Formula & Space group & System & Functional & Remark & Transition level above valence band (+1/0) [eV] & Transition level below conduction band (+1/0) [eV] & Transition level above valence band (0/-1) [eV] & Transition level below conduction band (0/-1) [eV] & Transition level above valence band (-1/-4) [eV] & Transition level below conduction band (-1/-4) [eV] \\
\hline
HfO2 & Pca21 & Nb on Hf's site & HSE06 & less sure for a partly filled d or f shell; the host's gap may be too narrow; this method missed its lab check & 3.85 & 2.23 & 4.45 & 1.63 & 5.52 & 0.55 \\